Simulation summary

## rock-salt AlN co-doped with 25 at.% Ca and 25 at.% Sn (cation basis), fully relaxed Al₂₄Ca₁₂Sn₁₂N₄₈ supercell, one special quasi-random structure
HSE06 on r2SCAN+rVV10 geometries results
remark: the same calculation in r2SCAN+rVV10 missed its lab check
energy relative to the wurtzite phase: 243.5 meV per formula unit

## loss of one H atom from adsorbed NH₃ to the Rh(111) surface, leaving NH₂* and H*, at a CO precoverage of 9.9 per nm², A = 1.01 nm²
RPBE//rev-vdW-DF2 results
remark: not checked against measurements
reaction energy (each species adsorbed separately): 1.10 eV

## bare zinc-blende ZnS(110), N atom (bonded to 2 C, and to Zn of the surface) of intact adsorbed pyridine, at a coverage of 0.82/nm²
r2SCAN ΔSCF on r2SCAN+rVV10 geometries results
remark: not checked against measurements; less sure, as electrons probably drifted into a level that the hole pulls down
core-level N 1s binding-energy shift (relative to N bonded to 2 C in gaseous pyridine): 0.64 eV
final-state (screening) part of the N 1s shift (relative to N bonded to 2 C in gaseous pyridine): -1.75 eV

## low quartz (SiO₂), Zr–Sn defect pair (Zr_{Si}–Sn_{Si}), minimum-energy configuration at every charge state
DD-r2SCAN results
remark: the pair may not be bound; not checked against measurements
relaxation volume (charge 0): 35.7 Å³
slope of the formation energy with tensile biaxial strain in the (001) plane (charge 0): -155 meV/%
slope of the formation energy with tensile strain under uniaxial stress along [100] (charge 0, minimum over orientations): -102 meV/%
slope of the formation energy with tensile strain under uniaxial stress along [100] (charge 0, maximum over orientations): -24 meV/%

## RhSi (No. 62), Os in solid solution, chemical potentials bounded by the elemental phases or spontaneous vacancy formation, competing compounds not considered
PBEsol on r2SCAN geometries results
remark: the same calculation in r2SCAN missed its lab check
equilibrium activation energy of diffusion by Rh vacancies, from its most stable site (Rh-rich): 5.97 eV
equilibrium activation energy of diffusion by Rh vacancies, from its most stable site (Si-rich): 4.20 eV

## Ru (No. 194), random substitution of ruthenium by sulfur, defect-to-lattice-site ratio 12.0:100
DFT-PBEsol results
remark: many defects may have changed form on relaxing
root-mean-square displacement of the atoms from their lattice sites: 0.25 Å
largest principal strain against the perfect crystal at equal volume (in any cell, uncertain by up to 2 points): 0.9 %

## AlF₃, Al PKA, α-AlF₃, PKA with 6 F neighbours, 176-atom cell, T = 0 K, launched ~3° off [101̄0], 40° off the nearest bond, impact parameter 1.1 Å with the F atom 1.4 Å ahead, one run, PKA energy 81 eV
PBEsol on r2SCAN geometries results
remark: not checked against measurements
energy stored in the relaxed damage: 7.25 eV

## bixbyite In₂O₃, Ru-for-In substitution, S₆ In site, charge state +2, 3 unpaired e⁻
DFT-r2SCAN results
displacement of Ru from the lattice site: 0.00 Å

## bare Cu(111), N atom (in CH3N; bonded to C, and to 3 Cu of the surface) of the adsorbed product of the step NMe2* → NMe* + CH3* (earlier: NMe2 is adsorbed alone), coverage 1.14 per nm²
r2SCAN on r2SCAN+rVV10 geometries results
remark: the product may have lower forms
Bader charge of N (ground state): -1.11 e
Bader charge of N (with the core hole, counting its charge): -1.15 e
adsorbate's gain of Bader electrons with the core hole (which overstates the charge transfer): 0.91

## TiO₂(001) (anatase, hydroxylated, terminal OH at 4.7 nm⁻²), Cl atom (bonded to Hf) of intact adsorbed HfCl4, at a coverage of 0.78/nm²
r2SCAN on r2SCAN+rVV10 geometries results
remark: the real surface's full reconstruction is left out
Bader charge of Cl (ground state): -0.61 e
Bader charge of Cl (with the core hole, counting its charge): 0.10 e
adsorbate's gain of Bader electrons with the core hole (which overstates the charge transfer): 0.24

## reaction Co(EtCp)2(g) + Al(CH3)3(g) → CoAl(s) + 19/9 cyclo[C(CHCH3)CHCHCHCH](g) + 11/18 H2(g) + 20/9 CH4(g)
RPBE//rev-vdW-DF2 results
remark: this method missed its lab check, putting depositions too far uphill
electronic reaction energy: -0.71 eV
reaction free energy with each gas at 1 bar (200 °C): -2.58 eV
reaction free energy with each gas at 1 bar (300 °C): -2.92 eV
reaction free energy with each gas at 1 bar (400 °C): -3.27 eV

## non-crystalline In-Ga oxide of metal composition In:Ga = 1:5, O atom (bonded to 3 Ga at 1.85 to 1.93 Å) (the lower in coupling of 2 such), quenched structure 3, no defects
DFT-r2SCAN results
remark: such values missed their lab check; a learned potential made the glass
quadrupole coupling C_Q of ¹⁷O: 6.21 MHz
field-gradient asymmetry η: 0.20

## bare RuO2(110), ordered monolayer of the phosphonic acid C6H7O3P (R-PO(OH)2 → RPO3H* + H*, R = phenyl, H* on a surface anion), 3.4 molecules per nm², 2 per cell
BEEF-vdW on rev-vdW-DF2 geometries results
remark: this kind of calculation missed its lab check; r2SCAN+rVV10's magnetism here may be an artefact; such changes were mostly too negative; without spin, though the layer may be magnetic
change in work function on coating: -0.63 eV

## transition state for Cl penetration into the Si-terminated IrSi(011) surface, b shortest, c longest axis, 1.3 Cl atoms/nm², between the most stable site up to 2.15 Å below the surface and the most stable one 2.15–4.3 Å below
rev-vdW-DF2 results
remark: a whole plane shifted sideways, so it may depend on the slab's size; the saddle leads to a state with a displaced host atom
height of Cl above the clean surface's top atoms: -4.06 Å
distance from Cl to the nearest Si: 2.25 Å
distance from Cl to the nearest Ir: 2.34 Å
Bader charge of Cl: -0.57 e

## 2H-MoSe₂ (No. 194), Cd-for-Mo substitution
G0W0@r2SCAN + r2SCAN+rVV10 relaxation energies results
remark: a charge may not be stable; not converged with the cell's size; not checked against measurements
transition level above valence band (+1/0): 0.09 eV
transition level above valence band (0/-1): 0.24 eV

## amorphous In-Ga oxide (In:Ga = 1:2), In atom (bonded to 6 O; 2.79 Å from the defect) at interstitial H (charge +1; as a hydroxyl; nearest metals Ga at 2.3 Å, Ga at 2.5 Å, Ga at 2.6 Å, In at 2.8 Å and In at 2.9 Å)
HSE06 on r2SCAN geometries results
remark: such values missed their lab check, which had only other elements; a learned potential made the glass
quadrupole coupling C_Q of ¹¹⁵In: -132 MHz

## monoclinic ZrO₂ (No. 14), Cr-for-Zr substitution, charge +1, spin 1/2, about C1 symmetry, nucleus: Zr with 7 O at 2.03 to 2.30 Å, 3.13 Å from the atom with the most spin
r2SCAN on HSE06 geometries results
remark: not checked against measurements
quadrupole coupling eQVzz/h of ⁹¹Zr: -23.0 MHz

## bare (111)-oriented aluminum surface, surface Al atom (bonded to 7 Al, and to Cl and Ta of the adsorbate; 0.3 Å above the adsorbate-free surface's top heavy atom) beside intact adsorbed TaCl5, at a coverage of 0.91/nm²
r2SCAN ΔSCF on r2SCAN+rVV10 geometries results
remark: its lab check passed, but had no case like this
core-level Al 2p3/2 binding energy (from the Fermi level, calibrated to one measured line): 73.14 eV
core-level Al 2p3/2 binding-energy shift (relative to the substrate's own line): 0.49 eV
initial-state part of the Al 2p3/2 shift (relative to the substrate's own line): 0.46 eV
final-state (screening) part of the Al 2p3/2 shift (relative to the substrate's own line): 0.03 eV

## pristine CoSi₂(111) terminated by a complete Si–Co–Si triple layer, C atom (bonded to 2 H, N and C) of intact adsorbed HNEtMe, at a coverage of 0.91/nm²
r2SCAN ΔSCF on r2SCAN+rVV10 geometries results
remark: not checked against measurements
core-level C 1s binding-energy shift (relative to C bonded to 2 H, N and C in gaseous HNEtMe, after adding the adsorbate-free surface's work function): 0.00 eV
initial-state part of the C 1s shift (relative to C bonded to 2 H, N and C in gaseous HNEtMe, after adding the adsorbate-free surface's work function): 2.16 eV
final-state (screening) part of the C 1s shift (relative to C bonded to 2 H, N and C in gaseous HNEtMe, after adding the adsorbate-free surface's work function): -2.16 eV

## germanium dangling bond back-bonded to three germanium atoms near the interface of HfO₂ with Ge(001), 0.7 Å into the Ge from interface 2, the lower (001) face of Ge against HfO2, total charge 0, reaction: among the atoms of Ge• + HCl, a step that breaks Ge-Ge, Hf-O and O-H and forms Ge-H and Hf-Cl
RPBE results
remark: one path at one site in one model; a more direct path may be much lower; the end is hardly a minimum; the climb out of an intermediate well exceeds this barrier; more than one step, with one saddle converged; the products have a lower arrangement; not checked against measurements
reverse barrier: 0.00 eV

## bare amorphous InGaZnO4, etch step COF2(g) → COF (on 1 Ga and 1 O) + F (on 2 Zn), with the surface's O-Ga and In-O formed (COF2 breaking its C-F bond), 1.16 nm² cell
r2SCAN+rVV10 results
remark: one patch of a glass that a learned potential made; charges from the smooth valence density
total Bader charge of the atoms that came from the gas (with the products adsorbed): -0.20 e

## non-crystalline In-Zn oxide of metal composition In:Zn = 2:1, Zn atom (bonded to 5 O; 3.91 Å from the defect) at an O vacancy (charge 0; the missing O was bonded to 1 In and 3 Zn; nearest metals Zn at 1.9 Å, In at 2.2 Å, Zn at 2.3 Å, Zn at 2.3 Å and In at 3.3 Å)
DFT-r2SCAN results
remark: not checked against measurements; a learned potential made the glass; includes a lasting rearrangement of the glass; with the core hole its sign may differ
initial-state Zn 1s binding-energy shift (relative to its element's mean in the defect-free film): 0.02 eV
initial-state Zn 1s binding-energy shift (relative to the same atom without the defect): 0.01 eV

## non-crystalline In-Ga oxide of metal composition In:Ga = 3:1, O atom (bonded to 2 In and 1 Ga; 3.74 Å from the defect) at an O vacancy holding one H (charge -1; as H on metal; the missing O was bonded to 3 In and 1 Ga; nearest metals In at 1.9 Å, In at 2.0 Å, Ga at 2.1 Å, In at 2.7 Å and Ga at 3.7 Å)
DFT-r2SCAN results
remark: not checked against measurements; a learned potential made the glass; it may ionize in a larger cell; metals trap two of the electrons, and in HSE06 such forms are almost never as stable as charge +1; without the cell's charged background, about 0.2 eV higher per unit of positive charge; with the core hole its sign may differ
initial-state O 1s binding-energy shift (relative to its element's mean in the defect-free film): 0.10 eV
initial-state O 1s binding-energy shift (relative to the same atom without the defect): 0.13 eV

## MgO, Ni-for-Mg substitution, minimum-energy configuration at every charge state
DFT-r2SCAN results
remark: not checked against measurements
relaxation volume (charge +1, Fermi level at the valence band top): -1.7 Å³
relaxation volume (charge +1, Fermi level at the conduction band bottom): 8.1 Å³